Computed values

With r2SCAN, we obtain for SrCa₂Te₃ (space group C2/m) (C2/m ordering) (remark: doubtful) an average electron effective mass of 0.36 m_0.

Calculations on InAsS (space group C2/m) with PBEsol+D3(BJ) yield an average electron effective mass of 0.19 m_0.